With MGGAC, we obtain for RuPtP (F-43m, #216) (under biaxial strain of +1% in the (110) plane) a calculated E_gap of 0.00 eV. Calculations on LaCe2In2 (Imm2, #44) (under uniaxial strain of +1.6% in the [100] direction) with PBEsol yield a longest La bond length in the first coordination shell of 3.842 Å and an average transverse strain of -0.691 %. With HISS, we obtain for Hf3Zr2VN6 (P3m1, #156) (under biaxial strain of -1% in the (0001) plane) a calculated E_gap of 0.00 eV. Calculations on Ta6W5Ru (Immm, #71) with r²SCAN yield an a-axis lattice constant of 4.555 Å, a b-axis length of 6.441 Å, a cell parameter along the c axis of 13.63 Å, a calculated density of 17.49 g/cc and a mean nearest-neighbour distance of 2.780 Å. With PET-OMat-S (machine-learned potential), we obtain for LaIr2AsSi (I4mm) a lowest optical-branch frequency at the BZ center (negative for an imaginary mode) of 88.44 cm^-1. Calculations on Ni5SnP (P4/mmm, #123) with LDA yield a calculated E_gap of 0.00 eV. Calculations on VAu7 (I4/mmm, #139) with WC yield a calculated E_gap of 0.00 eV. Calculations on Cs2RbCrF6 (Fm-3m, #225) with MACE-MPA-0 (machine-learned potential) yield an atomic volume of 21.0 A^3/atom. With PBEsol, we obtain for Mg2Cd3SeTe4 (I4mm, #107) a formation enthalpy of -0.51 eV/atom. With PBEsol, we obtain for MgB2O4 (I4/m, #87) a lowest optical-branch frequency at the BZ center (negative for an imaginary mode) of 124.2 cm^-1, a mean clamped-ion dielectric constant of 2.724, a long-wavelength refractive index n∞ averaged over polarisation directions of 1.651 and a birefringence Δn (ne − no) of 0.096. In experiments on MgB2O4 (phase not stated), the refractive index is 1.605 (at 589 nm, least principal value). With MACE-MPA-0 (machine-learned potential), we obtain for Mn2Fe5Pd3 (P2/m) an atomic volume of 13.1 A^3/atom. With HSE06, we obtain for Ni5Sn2 (P4/mmm, #123) a lowest optical-branch frequency at the BZ center (negative for an imaginary mode) of 101.1 cm^-1. With PBEsol, we obtain for GdCoAl5 (P4/mmm) a net magnetic moment μ of 1.00 μB/atom. Calculations on GaNbO4 (C2/m) (-0.75% uniaxial strain along [100]) with PBEsol yield a calculated E_gap of 3.57 eV. With LDA, we obtain for CrPt (Pmma, #51) (remark: not the ground state; doubtful) a formation enthalpy of -0.20 eV/atom. Calculations on Ag2Al (Cmcm, #63) with PBEsol yield a θD^el of 283.9 K.